1. Pd5In [Cmmm]: r2SCAN volume-normalised absorption cross-section of a small spherical particle in water over 400–700 nm 19 μm²/μm³, volume-normalised absorption cross-section of a small spherical particle in water over 700–1350 nm 3.9 μm²/μm³
2. BaAu2SiSe4 [I222]: r2SCAN+rVV10 K/G 3.19, P-wave velocity VP 2.71 km/s, transverse speed of sound 1.27 km/s, average elastic wave velocity vm 1.43 km/s, Debye temperature θD 142 K, minimum lattice thermal conductivity 0.32 W/mK
3. RbTlGeS3 [C2/m]: r2SCAN+rVV10 electric field gradient Vzz at Rb 3.08 ×10²¹ V/m², EFG asymmetry (Rb) 0.19, abs(CQ) for Rb 9.96 MHz, highest zero-field quadrupole resonance frequency of the Rb nuclei 5.01 MHz, electric field gradient Vzz at Tl -11.7 ×10²¹ V/m², EFG asymmetry (Tl) 0.24
4. La2Pd5Zn12 [R-3m]: r2SCAN free-carrier plasma frequency 3.40 eV, √⟨v_F²⟩ 3.86 ×10⁵ m/s, ρ0λ product 18.0 ×10⁻¹⁶ Ω m², minimum plasma energy ħω_p 3.14 eV, max. plasma freq. 3.87 eV, resistivity–mean free path product along the best axis 14.4 ×10⁻¹⁶ Ω m²
5. CrCoIr2 [Amm2]: r2SCAN orbital-resolved DOS at EF for Cr 3d (eV⁻¹ per Cr atom) 0.69, orbital-resolved DOS at EF for Co 3d (eV⁻¹ per Co atom) 0.95, orbital-resolved DOS at EF for Ir 5d (eV⁻¹ per Ir atom) 0.58
6. ThTcAsN [P4/nmm]: r2SCAN μ_0M_s 0.13 T, spin polarization ratio at the Fermi level 7 %
7. Fe2MnSi [Fm-3m]: r2SCAN occupation n_3d per Fe atom 7.1, iron 3d band centre (filled states only, Fermi level at zero) -1.99 eV, occupation n_3d per Mn atom 5.8, manganese 3d band centre (filled states only, Fermi level at zero) -2.61 eV, occupation n_3p per Si atom 3.2, silicon 3p band centre (filled states only, Fermi level at zero) -4.67 eV
8. Ca12Zn6In [Im-3]: r2SCAN nearest-neighbour Zn–Zn distance 2.53 Å, Ca–Zn nearest-neighbor distance 3.00 Å, Ca–In nearest-neighbor distance 3.60 Å
9. Sr10Nb5O14N5 [C2/m]: r2SCAN Nb–O nearest-neighbor distance 1.95 Å, Nb–N nearest-neighbor distance 2.00 Å, Sr–O nearest-neighbor distance 2.45 Å
10. C6H7BrN2O2 [Fdd2]: r2SCAN+rVV10 H–N nearest-neighbor distance 1.03 Å, C–H nearest-neighbor distance 1.08 Å, O–N nearest-neighbor distance 1.23 Å, nearest-neighbour C–C distance 1.38 Å, H–Br nearest-neighbor distance 2.16 Å
11. Pd3Bi2S2 [I213]: r2SCAN free-carrier plasma frequency 3.40 eV, √⟨v_F²⟩ 6.67 ×10⁵ m/s, ρ0λ product 29.6 ×10⁻¹⁶ Ω m²
12. CrCo5As [P4/mmm]: r2SCAN E_form 0.16 eV/atom
13. Eu4Mg3H14 [P-62m]: r2SCAN fully spin-polarised energy range at the top of the valence band 2.47 eV, energy of the other spin channel's band edge above the conduction band minimum 0.51 eV
14. YAcNpO6 [P-31c]: r2SCAN CBM effective mass 33.00 m_e
15. TlPmMo2O8 [P4/nnc]: HSE06 (remark: 4f levels left out) calculated smallest direct band-gap energy Eg,dir 4.60 eV, bandgap calculated with spin–orbit coupling (SOC) 4.53 eV, calculated smallest direct gap including spin–orbit coupling (SOC) 4.55 eV
16. Hf3O [R-3c]: r2SCAN mean Bader atomic volume of hafnium 19.6 Å3, mean Bader atomic volume of oxygen 9.8 Å3
17. Sr2Ag2SbP [P-6m2]: r2SCAN+rVV10 C11 130 GPa, C12 51.5 GPa, C13 26.2 GPa, C33 68.5 GPa, C44 30.2 GPa
18. Rb3NaTh2S6 [C2/m]: r2SCAN+rVV10 sulfur 3p band centre (filled states only, valence band top at zero) -0.91 eV
19. NaFe3(CO3)4 [R32]: r2SCAN+U free-carrier plasma frequency 0.38 eV, √⟨v_F²⟩ 0.36 ×10⁵ m/s, ρ0λ product 132 ×10⁻¹⁶ Ω m², minimum plasma energy ħω_p 0.23 eV, max. plasma freq. 0.57 eV, resistivity–mean free path product along the best axis 61.3 ×10⁻¹⁶ Ω m²
20. KOsF6 [R-3]: r2SCAN energy offset of the next same-spin conduction band 0.01 eV, hole density-of-states effective mass 46 m_e, Nv at 300 K 7.8e+21 cm^-3, VB1–VB2 splitting in the spin channel of the VBM 0.00 eV
21. Rb3Cu2CoF9 [Cm]: r2SCAN+U CBM effective mass 3.00 m_e
22. SrFe3(P2O7)2 [P21/c]: r2SCAN+U shifted to the HSE06 gap direct absorption edge (α = 1 μm⁻¹) 4.57 eV, calculated absorption onset relative to the band gap 0.56 eV, direct absorption edge (α = 10 μm⁻¹) 6.46 eV, coefficient of direct absorption for 589 nm light 0.00 per μm, theoretical maximum power conversion efficiency of a 0.5 μm thick solar cell from direct absorption 0.0 %
23. La6AsSe3S2 [C2/m]: r2SCAN+rVV10 shear modulus of elasticity 41.0 GPa, Young's modulus of elasticity 105 GPa, negative ratio of transverse to axial strain 0.28, mass density 6.11 g/cc, bulk modulus B 78.1 GPa, AU 2.2
24. TiCrIrAl [F-43m]: r2SCAN Cr–Al nearest-neighbor distance 2.63 Å, Ti–Cr nearest-neighbor distance 2.63 Å, Ti–Ir nearest-neighbor distance 2.63 Å
25. ZnNpF6·3H2O [C2/c]: r2SCAN+U volume 9.7 Å3/atom
26. Hf6Ni2N [C2/m]: r2SCAN reflectivity for light of wavelength 450 nm 47 %, reflectivity for light of wavelength 550 nm 51 %, reflectivity for light of wavelength 633 nm 55 %, reflectivity for light of wavelength 650 nm 55 %
27. Ba3CaS4 [P4/mmm]: r2SCAN+rVV10 occupation n_5p per Ba atom 6.0, barium 5p band centre (filled states only, valence band top at zero) -11.46 eV, occupation n_3p per S atom 5.5, sulfur 3p band centre (filled states only, valence band top at zero) -0.93 eV
28. Sr3LaAu4 [Im-3m]: r2SCAN unscreened Drude plasma energy 5.47 eV, position of the lowest plasmon resonance 2.58 eV, extent of the optically clear region above the plasmon energy 0.00 eV, quasi-static Q_LSPR (−ε1/ε2) at 633 nm 1.9, percentage of solar radiation absorbed by an opaque slab 36 %, daylight transmittance of a 10 nm film 68 %
29. AuTa2S4 [Imm2]: r2SCAN mean Bader effective charge QB of Au 0.22 e, mean Bader effective charge QB of Ta 1.76 e, mean Bader effective charge QB of S -0.94 e
30. Ag2MnGeS4 [I-42m]: r2SCAN electron effective mass mn* (density of states) 0.32 m_e, effective density of states at the conduction band edge at 300 K 4.5e+18 cm^-3, energy offset of the next same-spin conduction band 1.04 eV, valence-band hole effective mass 2.1 m_e, hole density-of-states effective mass 3.9 m_e, Nv at 300 K 1.9e+20 cm^-3
31. Ba6PtRu2O12Cl2 [P-3m1]: r2SCAN K/G 2.49, P-wave velocity VP 4.06 km/s, transverse speed of sound 2.08 km/s, average elastic wave velocity vm 2.32 km/s, Debye temperature θD 258 K, minimum lattice thermal conductivity 0.63 W/mK
32. L12 ScPd3 [Pm-3m]: r2SCAN mean Bader effective charge QB of Sc 1.66 e, mean Bader effective charge QB of Pd -0.55 e